HSE06 hybrid DFT run on Si_i point defect near the SiO2-on-Si3N4 interface, in a-Si3N4 2.4 Å from interface 1, nearest neighbours 2 N + 1 O + 1 Si when q = +2, 2 N + 1 Si when q = -2 (remark: one site in one model; includes a wider rearrangement of the stack; the defect moves or rebonds away from this site; this method missed its lab check) finished: (+1/0) charge transition level above the a-Si3N4 VBM = 1.53 eV, CTL (+1/0) depth below the a-Si3N4 CBM = 2.92 eV, (+1/0) charge transition level above the a-SiO2 VBM = 3.94 eV, CTL (+1/0) depth below the a-SiO2 CBM = 3.53 eV
r2SCAN meta-GGA run on missing N atom near the interface of amorphous Al2O3 with amorphous Si3N4, within a-Si3N4, 5.2 Å beyond interface 2, first shell of 3 Si (remark: one site in one model; the defect moves or rebonds away from this site; its rebonding leaves an atom further out short of a bond; not converged with the cell's size; the same calculation in HSE06 missed its lab check) finished: (+3/-1) charge transition level above the a-Si3N4 VBM = 1.86 eV